Q: What does r2SCAN meta-GGA give for TaVN2 [P-6m2]?
A: The shear modulus (Hill average) is 254.7 GPa, the Young's modulus (Hill average) is 613.3 GPa, the elastic constant C11 is 648.2 GPa, the elastic constant C12 is 192.0 GPa, the elastic constant C13 is 137.1 GPa and the elastic constant C33 is 894.3 GPa.

Task: estimate the DFT (PBEsol) result for ordered Mg₀.₇₅Zn₀.₂₅O [Pm3̄m, #221] (biaxial ε_∥ = -3%, (001) plane).
Answer: shear modulus (Hill average) 121.8 GPa, Young's modulus (Hill average) 300.9 GPa, energy relative to the unstrained cell 19.55 meV/atom, mean in-plane stress, positive in tension -11.26 GPa and Poisson's ratio (Hill average) 0.235